Crystal  Symmetry  Functional  Result  observed
orthorhombic La$_4$O$_4$S$_3$  Amm2, no. 38  DFT-r2SCAN  density 5.38 g/cm³; energy above competing phases 1 meV/atom; cohesive energy 6.42 eV/atom  -
monoclinic HgBiSbS$_4$  C2/m, no. 12  r2SCAN+D4  density 6.15 g/cm³; energy above competing phases 4 meV/atom  -
BeAlBS4  I-4  DFT-r2SCAN  density 2.53 g/cm³; energy above competing phases 64 meV/atom; cohesive energy 4.54 eV/atom  -
Sr2LaNb4SbO8  P21/m  DFT-r2SCAN  density 6.23 g/cm³; energy above competing phases 55 meV/atom; cohesive energy 6.34 eV/atom  -
tetragonal Zn$_2$CdSe$_2$Br$_2$  P$\bar{4}$m2, no. 115  DFT-r2SCAN  density 4.79 g/cm³; energy above competing phases 55 meV/atom; cohesive energy 2.56 eV/atom  -
monoclinic Mn$_3$CrDy$_3$CaB$_{16}$  Pm, no. 6  DFT-r2SCAN  density 6.55 g/cm³; energy above competing phases 8 meV/atom; states at Fermi level 0.22 per eV per atom  -
trigonal lithium silver fluoride (Li$_3$Ag$_2$F$_4$)  P$\bar{3}$m1, no. 164  DFT-r2SCAN  density 5.63 g/cm³; energy above competing phases 9 meV/atom; cohesive energy 3.94 eV/atom; states at Fermi level 0.03 per eV per atom  -
CaHf2N3  P-3m1  DFT-r2SCAN  density 9.78 g/cm³; energy above competing phases -9 meV/atom; cohesive energy 6.76 eV/atom; states at Fermi level 0.17 per eV per atom  -
orthorhombic scandium boride (Sc$_2$B$_3$)  Cmcm, no. 63  DFT-r2SCAN  density 3.56 g/cm³; cohesive energy 6.09 eV/atom; states at Fermi level 0.295 per eV per atom  -
cubic Mn-Al compound Mn$_2$Al$_3$  P4$_1$32, no. 213  DFT-r2SCAN  density 4.54 g/cm³; energy above competing phases 92 meV/atom; cohesive energy 3.65 eV/atom; states at Fermi level 0.42 per eV per atom  -
tetragonal magnesium mercury sulfide (MgHgS$_2$)  P$\bar{4}$m2, no. 115  DFT-r2SCAN  density 4.95 g/cm³; energy above competing phases 37 meV/atom; cohesive energy 2.94 eV/atom  -
RbB2PO6  I-42d  DFT-r2SCAN  density 3.45 g/cm³; energy above competing phases 10 meV/atom; cohesive energy 5.87 eV/atom  -
cubic Al$_4$GeAs$_3$  P$\bar{4}$3m, no. 215  DFT-r2SCAN  density 3.62 g/cm³; energy above competing phases 113 meV/atom; cohesive energy 3.71 eV/atom; states at Fermi level 0.60 per eV per atom  -
orthorhombic hafnium titanium nitride (Hf$_2$TiN)  Immm, no. 71  DFT-r2SCAN  density 10.72 g/cm³; energy above competing phases 60 meV/atom; cohesive energy 6.57 eV/atom; states at Fermi level 0.45 per eV per atom  -
orthorhombic Li$_2$PtO$_3$ (lithium platinate)  Fddd, no. 70  DFT-r2SCAN  density 7.65 g/cm³; energy above competing phases -78 meV/atom; cohesive energy 4.39 eV/atom  -
cubic FeSeS  P2$_1$3, no. 198  r2SCAN+rVV10  density 6.42 g/cm³; energy above competing phases 36 meV/atom; cohesive energy 3.99 eV/atom  -
monoclinic CdAg$_2$SiTe$_3$S  Cm, no. 8  r2SCAN+rVV10  density 5.64 g/cm³; energy above competing phases 63 meV/atom; cohesive energy 3.14 eV/atom  -
orthorhombic BiSbAs$_2$  Pmc2$_1$, no. 26  r2SCAN+rVV10  density 7.17 g/cm³; energy above competing phases 28 meV/atom; cohesive energy 2.87 eV/atom  -
rhombohedral Nd-Th compound Nd$_9$Th  R$\bar{3}$m, no. 166  r2SCAN+rVV10  density 7.30 g/cm³; energy above competing phases 8 meV/atom; states at Fermi level 1.06 per eV per atom  -
AgGe2SbTe4  R-3m  DFT-r2SCAN  density 6.62 g/cm³; energy above competing phases 62 meV/atom; cohesive energy 2.82 eV/atom  -
YScGaSbO7  Ima2  DFT-r2SCAN  density 5.70 g/cm³; energy above competing phases 36 meV/atom; cohesive energy 5.79 eV/atom  -
monazite-type yttrium phosphate  -  DFT-r2SCAN  density 4.49 g/cm³; energy above competing phases 37 meV/atom; cohesive energy 6.39 eV/atom  YPO4 (xenotime, I41/amd): density = 4.25 g/cm³
orthorhombic MgBaTe$_2$O$_7$  Ama2, no. 40  r2SCAN+rVV10  density 5.73 g/cm³; energy above competing phases -9 meV/atom; cohesive energy 4.66 eV/atom  -
infinite-layer NiLaO$_2$  -  r2SCAN+U  density 7.19 g/cm³; energy above competing phases 230 meV/atom; states at Fermi level 0.11 per eV per atom  -